Simulation summary

Formula; System; Method; Remark; Difference of the Ru 3d binding energy from that of gaseous RuO4 (the solid's counted from the Fermi level, and the gas's from the vacuum level) [eV]; Core-level Ru 3d binding-energy shift (relative to the mean line inside the electrode) [eV]
Ru/a-HfO2/Ru junction with (0001)-oriented electrodes; "Ru atom (bonded to 9 Ru at 2.56 to 2.78 Å; in the electrode's outer plane) in a stack"; LAK ΔSCF on r2SCAN geometries; "atoms' shifts narrowly missed their lab check; one small model of the interface; the stack has a lower, rebuilt form"; -15.68; -0.44